Computed values

| Crystal | Symmetry | Case | Functional | Remark | Result |
|---|---|---|---|---|---|
| gaseous GaO2⁺ | - | triplet, cation of: gallium dioxide | ωB97M-V//ωB97X-D3(BJ) | the singlet is spin-contaminated, so the true gap is probably about twice this; a ground state's spin is unsure | electronic energy of the singlet relative to the triplet 0.00 eV |
| Si(110) slab with one H adsorbed on each Si atom of the top layer | - | GeH4 adsorbed, 1.25 nm² periodic slab model | transition-state theory on optB88-vdW//r²SCAN+rVV10 | not checked against measurements | log10 of the rate constant of molecular desorption in s⁻¹ (150 °C) 12.4; log10 of the rate constant of molecular desorption in s⁻¹ (250 °C) 12.6; log10 of the rate constant of molecular desorption in s⁻¹ (350 °C) 12.8; log10 of the rate constant of molecular desorption in s⁻¹ (450 °C) 12.8 |
| isolated system of one neutral sodium atom and one neutral copper atom | - | most stable electronic state found, E = 0 for the dissociated atoms | scalar-relativistic CCSD(T) | not checked against measurements | interaction energy (0.45 Å apart) 854.7 eV; interaction energy (0.5 Å apart) 626.3 eV; interaction energy (0.6 Å apart) 358.1 eV; interaction energy (0.7 Å apart) 217.9 eV; interaction energy (0.8 Å apart) 135.2 eV; interaction energy (0.9 Å apart) 81.89 eV |
| H atom loss on electron ionization of gaseous MoH₅ leaving a rearranged MoH₄⁺ cation and 2 free electrons | - | - | PBE0-D3(BJ)//ωB97X-D3(BJ) | not checked against measurements | thermochemical threshold energy at 0 K 9.94 eV |
| Ti2N | P42/mnm | F migration by the interstitial mechanism, at the highest saddle for diffusion along [001], F next to 4 Ti and 4 N | DFT (r2SCAN) | - | Bader charge of F -0.87 e; Bader volume of F 9.1 Å³ |
| SiMe4 adsorbed on hydroxylated rutile SnO2(110), with 4.7 terminal OH and 4.7 bridging OH per nm² | - | coverage 0.78 per nm², intact | RPBE-D3//r²SCAN+rVV10 | not checked against measurements; depends on the slab's thickness | adsorption energy (negative if bound) -0.41 eV |
| Ir5 cluster adsorbed on monolayer MoSe₂ | - | without surface reaction | rev-vdW-DF2 | the same calculation in r2SCAN+rVV10 missed its lab check | energy of the heaped or upright form less the flat-lying form -1.56 eV |
| gaseous InH2(SiMe3) | - | name: dihydrido(trimethylsilyl)indium | binary-encounter-Bethe (BEB) theory on Hartree-Fock orbitals with an ωB97M-V threshold | not checked against measurements | peak total electron-impact ionization cross section 17.0 Å²; electron energy at the peak of the ionization cross section 70 eV |